Si$_{0.5}$Ge$_{0.5}$(100)(2×1) with one Cl per dimer atom, etch step H(g) → H (on its neighbour Si), with the surface's Ge-Si parted (the first reaction of H• near the Ge-Si dimer bond of (*Si)2(*SiCl)GeCl), near the site: one Si atom starts bonded to Cl at 2.04, Ge at 2.38, Ge at 2.39, Ge at 2.46 Å, 1.22 nm² cell
functional: r2SCAN+rVV10
remark: its electronic state is in doubt; one random arrangement of the alloy
length of the new Si-H bond in the product: 1.49 Å